Calculated properties

Crystal, Space group, Case, Functional, Ionization energy [eV]
GeAs2Te4, R-3m, "sheet, 2 layers", HISS, 5.03